Calculated properties

r2SCAN+rVV10 predicts that the (11-20) surface plane of Al4InN2P3 (R3m) (film thickness 5.5 Å) has an E_surf of 1.1 J/m^2.
r2SCAN+rVV10 predicts that the (110) surface plane of ZnCo2Ge (P4/mmm) (film thickness 10.0 Å) has a DOS within ~0.2 eV of EF of 0.646 states/eV per atom.
r2SCAN+SOC predicts that the (001) surface plane of RuTa11 (Immm) (film thickness 20.6 Å) has an E_vac − EF of 4.8 eV.
BLYP predicts that Pb_{Ag} in scheelite-type ReAgO4 (doped with 12.5% lead) has a calculated widest DOS gap near the Fermi level EF of 2.278 eV and a calculated ε(lowest unoccupied) − ε(highest occupied) of 0.000 eV.
r2SCAN+SOC predicts that Zn2Rh3Mo (P4/mmm) has an atomic volume of 14 A^3/atom.
HSE06 predicts that SnCa2Ba4GeTe8 (C2/m) has a calculated bandgap of 2.0 eV.
r2SCAN predicts that Mo_{Cd} in chalcopyrite SnCdP2 (I-42d) (1-in-8 replacement) has a ΔE_sub of 1.5 eV.
PBEsol predicts that Zr substituting for Hf (site 3 of 4) in Hf4Cr3C2N5 (R3m) (8.33% Zr) has a DOS within ~0.4 eV of EF of 0.404 states/eV per atom, a spin polarization near EF of 23.51 %, a net spin magnetization integrated over the cell of 16.65 Bohr magnetons and a maximum atom-resolved spin moment of 1.897 Bohr magnetons.
r2SCAN+rVV10 predicts that ZnCo3Sc4 (P4/mmm) has a DOS within ~0.4 eV of EF of 0.509 states/eV per atom, a spin polarization near EF of 15.88 % and a maximum atom-resolved spin moment of 1.192 Bohr magnetons.
PBEsol predicts that the (100) surface of Ag5Cu3 (I4mm) (9.9 Å film) has an E_surf of 1.3 J/m^2.
r2SCAN predicts that Cd_{Tl} in TlLa2NaTe4 (P2/m) (1-in-4 replacement) (remark: doubtful) has a net spin magnetization integrated over the cell of 1 Bohr magnetons.
r2SCAN gives Hg_{Ga} in Ga6IrRuBa2 (Fm-3m) (1-in-24 replacement) a ΔE_sub of 0.4 eV.
r2SCAN+rVV10 gives ZnAgCr4Te5Se3 (Cm) (remark: doubtful: it includes the strain energy of another functional's geometry) a ΔH_mix relative to Cr4AgZnTe8 (F-43m) and Cr4AgZnSe8 (F-43m) of 21.10 meV/atom.
mTASK gives CuBa2O2IBr (I4mm) a DOS within ~0.4 eV of EF of 0.142 states/eV per atom.
HSE12 gives neutral B_{i} in Al2YLa (Fm-3m) (supercell of 32 atoms) a DOS within ~0.4 eV of EF of 0.343 states/eV per atom.
PBEsol predicts that Cu_{Pd} in Ni3PdPtFe3 (P4mm) (1-in-4 replacement) has a DOS within ~0.4 eV of EF of 1.024 states/eV per atom, a spin polarization near EF of -40.77 %, a net spin magnetization integrated over the cell of 42.77 Bohr magnetons and a maximum atom-resolved spin moment of 2.869 Bohr magnetons.
HSE06 gives Au2CoLa5 (Pbam) (remark: doubtful: it includes the strain energy of another functional's geometry) an E_form of -0.4 eV/atom.
HISS+SOC predicts that a (010) surface slab of PbLi2O3 (slab thickness of about 14 Å) has a calculated smallest direct gap of 3.141 eV.
HSE06 gives CoRaO6At (P312) an E_form of -1.1 eV/atom.
vdW-DF3-opt2 predicts that the (11-20) surface plane of CuPtBa2 (R3m) (film thickness 8.9 Å) (remark: doubtful: it includes the strain energy of another functional's geometry) has an E_surf of 0.6 J/m^2.
optB88-vdW gives As_{Ge} in Al3PdMg3Ge2 (P-62m) (doped with 25% arsenic) a DOS within ~0.4 eV of EF of 0.235 states/eV per atom.
r2SCAN predicts that HgAg2SiS4 (I-42m) has a unit-cell parameter a of 5.569 Å and a unit-cell parameter c of 11.56 Å.
r2SCAN gives the (10-10) surface of Nb2Co3Sn (P63/mmc) (12.9 Å film) an E_vac − EF of 4.2 eV.
MS-B86bl gives a sheet of PdGeSe4 (P2/m) (1 layer) an ionization energy of 5.6 eV.